When a Ga atom (neighbours O at 1.86, 1.87 and 1.88 Å; H at 1.58 Å; nearest metal Ga at 3.03 Å; 1.58 Å from the defect) at an O vacancy holding one H (charge -1; as H on metal; the missing O was bonded to 1 In and 2 Ga; nearest metals Ga at 1.8 Å, Ga at 2.0 Å, In at 2.5 Å, Zn at 3.3 Å and Ga at 3.4 Å) in a-InGaZnO (In:Ga:Zn = 1:4:1) is calculated with LAK on r2SCAN geometries (remark: such values missed their lab check; a learned potential made the glass; it may ionize in a larger cell; metals trap two of the electrons, and in HSE06 such forms are almost never as stable as charge +1), the ⁷¹Ga C_Q is 21.4 MHz and the η (EFG) is 0.31.
When a Ga atom (bonded to 4 O; to 5 O without the defect; 2.88 Å from the defect) at an O vacancy (charge 0; the missing O was bonded to 3 Ga; nearest metals Ga at 1.3 Å, Ga at 1.8 Å, Ga at 2.9 Å, Zn at 3.4 Å and Ga at 3.5 Å) in amorphous Ga-Zn oxide (Ga:Zn = 2:1) is calculated with HSE06 on r2SCAN geometries (remark: such values missed their lab check; a learned potential made the glass; includes a lasting rearrangement of the glass), the ⁷¹Ga C_Q is 17.2 MHz.
We ran LAK on r2SCAN geometries on a Ga atom (bonded to 4 O; 3.34 Å from the defect) at an O vacancy holding one H (charge -1; as H on metal; the missing O was bonded to 3 Ga; nearest metals Ga at 1.6 Å, Ga at 1.7 Å, Ga at 2.2 Å, Ga at 3.2 Å and Ga at 3.3 Å) in amorphous Ga-Zn oxide (Ga:Zn = 5:1) (remark: such values missed their lab check; a learned potential made the glass; metals trap two of the electrons) and found that its ⁷¹Ga C_Q is 16.9 MHz.
When a Ga atom (bonded to 5 O at 1.87 to 2.03 Å) (the lower in coupling of 2 such) in amorphous Ga2O3 (defect-free, quenched sample 7) is calculated with HSE06 on r2SCAN geometries (remark: such values missed their lab check; a learned potential made the glass), the ⁷¹Ga C_Q is -15.5 MHz.
When a Ga atom (bonded to 5 O at 1.83 to 2.28 Å) in amorphous indium-gallium oxide (1:5 In:Ga) (defect-free, quenched sample 4) is calculated with HSE06 on r2SCAN geometries (remark: such values missed their lab check; a learned potential made the glass), the ⁷¹Ga C_Q is -17.0 MHz.